| Formula | Space group | System | Method | Remark | ²⁷Al Fermi contact coupling A_iso [MHz] | ²⁷Al anisotropic hyperfine constant b (A∥ = a + 2b) [MHz] |
|---|---|---|---|---|---|---|
| α-Al2O3 | R-3c | C on O's site next to Ge on Al's site, charge +1, spin 1, about C1 symmetry, nucleus: Al with 5 O at 1.79 to 1.99 Å and 1 C at 2.19 Å, 2.19 Å from the atom with the most spin | DD-PBE0 on HSE06 geometries | the isotropic part lacks core polarization | 19.0 | 5.81 |
| wurtzite AlN | P63mc | complex formed by a C atom occupying a N lattice site and a Be atom occupying an Al lattice site, charge -1, spin 1/2, about C3v symmetry, nucleus: Al with 4 N at 1.89 to 1.90 Å, 4.79 Å from the atom with the most spin, mean of 3 alike | PBEsol on HSE06 geometries | the isotropic part lacks core polarization | 9.34 | 1.28 |